Calculated properties

triclinic CaAu10Ag2 (space group #2), Mg at the Ag position (MgAg), 1 in 4; r²SCAN; density of states within about 0.4 eV of the Fermi level: 0.253 states/eV per atom
orthorhombic KNbO3 (potassium niobate) (space group #38), Hf at the K position (HfK), 16.7% Hf; HSE06; calculated widest gap near the Fermi level: 3.485 eV; calculated gap between filled and empty levels: 0.000 eV
rhombohedral Ga3AlN3P (space group #160); PBEsol+D3(BJ); shear modulus (Hill average): 77.90 GPa; Young's modulus (Hill average): 201.4 GPa; elastic constant C11: 287.1 GPa; elastic constant C12: 109.2 GPa
orthorhombic MnPt3Cu (space group #63), (001) surface, 7.7 Å film; r2SCAN+rVV10 (remark: not the ground state); net moment: 0.94 μB per atom
Ba2OHI, (100)-oriented slab, about 12 Å thick (on the ordered crystal's own axes), with Ca for the outermost Ba; PBEsol; electron affinity: 1.91 eV
rhombohedral Ca2RhAl (space group #160), (11-20) surface, 6.3 Å film; r²SCAN; work function: 3.23 eV
monoclinic Ba2In2Bi2P (space group #12); vdW-DF3-opt2 (remark: doubtful: it includes the strain energy of another functional's geometry); energy of formation: -0.64 eV per atom
YRu4As6P6 (space group R-3); TPSS (remark: doubtful: it includes the strain energy of another functional's geometry); energy of formation: -0.47 eV per atom